According to r²SCAN, La2OS2 (Pnma) (at 600 K) has a 50% thermal conductivity accumulation frequency at 100 nm grain size of 54 1/cm and a 90% thermal conductivity accumulation frequency at 100 nm grain size of 141 1/cm. According to r²SCAN, Er2S3 (Pnma) (evaluated at temperature T = 600 K) has a 50% thermal conductivity accumulation frequency at 100 nm grain size of 61 1/cm and a 90% thermal conductivity accumulation frequency at 100 nm grain size of 128 1/cm.